Simulation summary

CHGNet 0.3.0 (machine-learned potential) predicts that Hg1 K2 O2 in I4/mmm, No. 139 (-3% isotropic strain within the (110) plane) has a total energy per atom referenced to zero strain of 9.479 meV per atom and an average of the two in-plane principal stresses (tension taken as positive) of -2.329 GPa.

WC predicts that zinc blende ZnS (+2% isotropic strain within the (111) plane) has a total energy per atom referenced to zero strain of 7.346 meV per atom and an average of the two in-plane principal stresses (tension taken as positive) of 2.835 GPa.

MEAM (force field) predicts that wurtzite AlN in P63mc (+1% biaxial strain in the (10-10) plane) has a total energy per atom referenced to zero strain of 1.944 meV per atom and an average of the two in-plane principal stresses (tension taken as positive) of 2.964 GPa.

MACE-MPA-0 (machine-learned potential) predicts that ordered Ge0.5Si2.5N4 in I-4, No. 82 (+3% isotropic strain within the (001) plane) has a total energy per atom referenced to zero strain of 19.44 meV per atom and an average of the two in-plane principal stresses (tension taken as positive) of 10.29 GPa.

DFT (PBE) gives Cd1 Pb6 Se8 Zn1 in P2/m, No. 10 (+1.5% isotropic strain within the (001) plane) a total energy per atom referenced to zero strain of 1.513 meV per atom and an average of the two in-plane principal stresses (tension taken as positive) of 0.583 GPa.

MACE-MPA-0 (machine-learned potential) predicts that SnGeSi2O8 in Cmm2 (-3% biaxial strain in the (001) plane) has a total energy per atom referenced to zero strain of 23.10 meV per atom and an average of the two in-plane principal stresses (tension taken as positive) of -13.85 GPa.

SevenNet-l3i5 (machine-learned potential) predicts that ordered In0.5Al0.5P in R3m, No. 160 (-2.4% strain applied along the [11-20] axis) has a total energy per atom referenced to zero strain of 3.973 meV per atom and an axial stress under uniaxial loading (tensile positive) of -2.243 GPa.

DFT-LDA predicts that Ag1 Bi1 O2 in C2/m, No. 12 (-1.2% strain applied along the [001] axis) has a total energy per atom referenced to zero strain of 0.574 meV per atom and an axial stress under uniaxial loading (tensile positive) of -0.904 GPa.

DFT (PBE) predicts that cubic LaAlO3 in Pm-3m, No. 221 (+2% isotropic strain within the (001) plane) has a total energy per atom referenced to zero strain of 9.140 meV per atom and an average of the two in-plane principal stresses (tension taken as positive) of 6.567 GPa.

EAM (force field) predicts that CoFe in Pm-3m (+2% uniaxial strain along [111], other dimensions held) has a total energy per atom referenced to zero strain of 4.726 meV per atom and an axial stress under uniaxial loading (tensile positive) of 6.395 GPa.

PET-OMat-S+D3(BJ) (machine-learned potential) predicts that Bi5 Sb1 Se6 in P3m1, No. 156 (+4.5% [1-100]/[0001] shear strain) has a total energy per atom referenced to zero strain of 5.383 meV per atom and a stress in shear of 1.395 GPa.

SevenNet-0 (machine-learned potential) gives stannite Cu2HgGeS4 in I-42m (+2% biaxial strain in the (001) plane) a total energy per atom referenced to zero strain of 3.370 meV per atom and an average of the two in-plane principal stresses (tension taken as positive) of 1.310 GPa.